{"compound": "monoclinic BaMoO3(SeO3)", "space_group": "P2_1/c, No. 14", "method": "DFT (r2SCAN)", "√⟨u²⟩ per Cartesian component for Ba at 298 K [Å]": 0.106, "√⟨u²⟩ per Cartesian component for Mo at 298 K [Å]": 0.085, "√⟨u²⟩ per Cartesian component for Se at 298 K [Å]": 0.088, "√⟨u²⟩ per Cartesian component for O at 298 K [Å]": 0.116}
{"compound": "Sr2CaIrO6", "space_group": "P21/c", "method": "DFT (r2SCAN)", "√⟨u²⟩ per Cartesian component for Sr at 298 K [Å]": 0.090, "√⟨u²⟩ per Cartesian component for Ca at 298 K [Å]": 0.072, "√⟨u²⟩ per Cartesian component for Ir at 298 K [Å]": 0.057, "√⟨u²⟩ per Cartesian component for O at 298 K [Å]": 0.093}